Computed values

ordered K1.5Na0.5ThO3 in C2/c
functional: r2SCAN with HSE06 band edges
p-type pinning energy E_pin(p) − E_VBM: 1.02 eV
n-type pinning energy below the conduction band minimum: 0.88 eV